DFT results

monoclinic C4H3Cl2NS [P21/c, #14]
functional: HSE06+D3(BJ)
calculated lowest direct band-gap energy E_dir: 4.317 eV
directional harmonic mean hole mass ⟨1/m_h*⟩⁻¹: 3.155 m0